{"compound": "pristine Si-terminated (101̄1) surface of R3̄m CaSi₂", "system": "cut with its top layer 1.02 Å above the next (Si) layer, primitive surface cell", "method": "r2SCAN", "change in the topmost interlayer distance, relative to its unrelaxed value [%]": 27.5}
{"compound": "Al/Sc-terminated L12 Al3Sc(100) with a flat, clean surface", "system": "primitive surface cell", "method": "r2SCAN", "change in the topmost interlayer distance, relative to its unrelaxed value [%]": -2.3}
{"compound": "bare, smooth C40-VSi₂ (101̄0) facet ending in a silicon layer", "system": "cut with its top layer 0.64 Å above the next (Si) layer, termination variant 1, primitive surface cell", "method": "r2SCAN", "change in the topmost interlayer distance, relative to its unrelaxed value [%]": -10.3}
{"compound": "Os₂Al₃-type Ru₂Al₃ with a smooth, uncontaminated (110) surface", "system": "155 Å² surface cell", "method": "r2SCAN", "change in the topmost interlayer distance, relative to its unrelaxed value [%]": -0.5}